{"formula": "hydroxylated monoclinic HfO2(-111), with 2.3 terminal OH and 2.3 bridging OH per nm²", "case": "band of the torsion of OH bonded to Hf (mixed with the Hf-O stretch of OH bonded to Hf; motion of the slab's own bonds; 2 modes per cell) at the reacting site before the step O-H* + MoF6 → O-MoF5* + HF, 1.3 nm² cell", "xc": "r2SCAN+rVV10", "remark": "such values missed their lab check in r2SCAN+rVV10; other bonds also changed, which the equation doesn't show; less sure, as it couples to atoms that were held", "ν̃_harm of the band's lowest-wavenumber component [cm^-1]": 534, "max. harmonic freq. in the band [cm^-1]": 540}
{"formula": "α-cristobalite SiO2(101) slab bearing 4.9 single silanols (≡Si-OH) per square nanometer of surface", "case": "band of the C-N stretch of N bonded to C and Mo (mixed with the Mo-N stretch of N bonded to C and Mo; the higher in wavenumber of 2 such; one mode per cell) at the reacting site after the step O-H* + Mo(NtBu)2(NMe2)2 → O-Mo(NtBu)2(NMe2)* + HNMe2, cell covering 1.6 square nanometres", "xc": "PBEsol", "remark": "such values missed their lab check in r2SCAN+rVV10; the product may have lower forms", "vibrational frequency in the harmonic approximation [cm^-1]": 1258}
{"formula": "tetragonal SrTiO3(001) surface with SrO termination, bare to begin with, plus 7.4 adsorbed HBr per nm²", "case": "reaction HBr(g) → HBr(surface, split or whole), simulation cell with a 1.21 nm² cross-section parallel to the surface", "xc": "(RPA+rSE)@PBEsol//r2SCAN+rVV10", "remark": "not checked against measurements; a rebuilt layer, which a real surface needn't reach; rSE may overbind here", "cumulative average reaction energy up to this coverage, starting from zero [eV]": -1.82}
{"formula": "diamond-cubic Ge", "case": "V_Ge–B_Ge, total magnetic moment 1 μB for q = 0 and 0 μB for q = -1", "xc": "HISS", "remark": "the spin is unsure; a lower electronic state was found; the pair isn't bound at some charges; such barriers missed their lab check, and real ones can be far lower", "Marcus barrier for hole capture in charge state -1 [eV]": 0.03}
{"formula": "a-GaZnO (Ga:Zn = 1:1)", "case": "O atom (bonded to 1 Ga and 3 Zn; 3.19 Å from the defect) at an O vacancy (charge +2; the missing O was bonded to 1 Ga and 3 Zn; nearest metals Ga at 2.1 Å, Zn at 2.7 Å, Zn at 2.8 Å, Zn at 2.9 Å and Ga at 3.2 Å)", "xc": "r2SCAN", "remark": "not checked against measurements; a learned potential made the glass; includes a lasting rearrangement of the glass; without the cell's charged background, about 0.2 eV higher per unit of positive charge; with the core hole its sign may differ", "initial-state contribution to the O 1s binding energy shift from the average over O atoms in the defect-free film [eV]": 0.21, "change in the atom's initial-state O 1s binding energy on introducing the defect [eV]": 0.13}
{"formula": "tetragonal HfO4Si", "sg": "I41/amd", "case": "Si_Hf–Al_Si, charge -2, C1 symmetry, atom: the defect's Al, with 4 O as neighbours", "xc": "r2SCAN", "single-atom spring constant k_max along the stiffest direction with all other atoms clamped [eV/Å²]": 44.2, "middle eigenvalue of the on-site force-constant matrix with all other atoms held fixed [eV/Å²]": 26.8, "smallest eigenvalue of the on-site force-constant matrix with all other atoms held fixed [eV/Å²]": 23.5}
{"formula": "cubic Mo", "sg": "Im-3m", "case": "decohesion at a (100) layer of scandium atoms substituting for molybdenum, 2.52 Sc atoms/nm² (1 per 4 primitive surface cells), charge-neutral supercell, cleaved between atomic layers 1.58 Å apart", "xc": "r2SCAN+rVV10 on r2SCAN geometries", "remark": "not checked against measurements; r2SCAN probably overstates the clean faces' magnetism", "change in rigid work of separation per Sc atom relative to the pure crystal [eV]": -1.67, "ideal cleavage strength (rigid separation, estimated at the opening where the r2SCAN stress peaks) [GPa]": 41.1, "relative change in maximum cleavage stress with respect to the pristine crystal, estimated at the separation where the r²SCAN traction peaks [%]": -7.8}
{"formula": "hexagonal La2O3", "sg": "P-3m1", "case": "Si_La–N_O, charge +1, spin 1/2, on the O site with 6 La at a mean 2.73 Å, about Cs symmetry, nucleus: O with 4 La at 2.33 to 2.41 Å, 3.0 Å from the atom with the most spin, mean of 2 alike", "xc": "PBEsol on HSE06 geometries", "remark": "this charge is never the stable one", "¹⁷O hyperfine coupling (A_xx + A_yy + A_zz)/3 [MHz]": 0.05, "axial component of the ¹⁷O hyperfine tensor, (A∥ − A_iso)/2 [MHz]": -1.06, "¹⁷O quadrupole coupling constant [MHz]": 0.30, "net spin within the atom's Voronoi cell [electrons]": 0.006}
{"formula": "OsAl", "sg": "Pm-3m", "case": "Pd migration by the vacancy mechanism, on Os's site, paired with a vacancy of Os", "xc": "r2SCAN", "remark": "this method missed its lab check; an upper bound", "activation energy of diffusion at a fixed vacancy concentration [eV]": 2.84}
{"formula": "gas-phase reaction AlMe2(SiH3) → AlMe2 + SiH3", "xc": "a collision-limit estimate on ωB97M-V//PBE0-D3(BJ)", "remark": "not checked against measurements", "maximum possible log10 k∞ at 200 °C, k∞ in s⁻¹": -15.7, "maximum possible log10 k∞ at 300 °C, k∞ in s⁻¹": -9.9, "maximum possible log10 k∞ at 400 °C, k∞ in s⁻¹": -5.9}
{"formula": "HCHO(ads) on CH3-precovered Ru(0001) with a CH3 areal density of 5.9 × 10^14 cm⁻²", "case": "1.02 nm² of surface per periodic cell", "xc": "rev-vdW-DF2", "closest C(ads)–Ru(surf) contact [Å]": 2.14, "closest O(ads)–Ru(surf) contact [Å]": 2.10, "d_C–H of the adsorbed species [Å]": 1.10, "d_C–O of the adsorbed species [Å]": 1.42}
{"formula": "Si-I", "case": "H_i–Se_Si, charge 0, spin 1/2, about C3v symmetry, nucleus: Si with 4 Si at 2.35 to 2.36 Å, 3.76 Å from the atom with the most spin, mean of 6 alike", "xc": "PBEsol on HSE06 geometries", "remark": "the cell is far too small for this state", "net spin within the atom's Voronoi cell [electrons]": 0.014}
{"formula": "the aqueous conversion of [WO2(C3H3O4)2(H2O)] (distorted octahedral, singlet, ligand bound by 3 carboxyl O, protonated at carboxyl O ×2) to [WO2(C3H3O4)(C3H4O4)(OH)] (octahedral, singlet, ligand bound by 3 carboxyl O, protonated at carboxyl O ×3)", "case": "balanced by liquid water; ligand, in any protonation state: malonate", "xc": "r2SCAN-D4/SMD//B3LYP-D4 with no outer waters", "remark": "not checked against measurements", "ΔG⦵ at 25 °C [kJ mol⁻¹]": -11.5}
{"formula": "monoclinic O2Zr", "case": "Y_Zr–Si_Zr, lowest-energy configuration for each charge state", "xc": "HSE06", "remark": "not checked against measurements", "minimum principal component of the elastic dipole tensor, charge state -1, Fermi level at the valence band maximum (positive for expansion) [eV]": 5.2, "middle principal elastic dipole moment at charge -1, Fermi level at VBM (sign convention: positive expands the crystal) [eV]": 10.4, "maximum principal elastic dipole, charge -1, E_F − E_VBM = 0 (positive for expansion) [eV]": 18.1}
{"formula": "Ga on As's site near the interface of Al2O3 on In0.5Ga0.5As(110)", "case": "5.1 Å into the In0.5Ga0.5As from interface 1, the upper (110) face of In0.5Ga0.5As against Al2O3, at a site bonded to 2 Ga + 2 In", "xc": "HSE06", "remark": "one site in one model; this method missed its lab check", "vertical CTL from q = -1 to q = 0 with respect to the In0.5Ga0.5As VBM [eV]": 0.06, "relaxation energy after the vertical transition from charge -1 to 0 [eV]": 0.23, "ΔQ between the relaxed geometries of charge states 0 and -1 [amu^½ Å]": 4.7}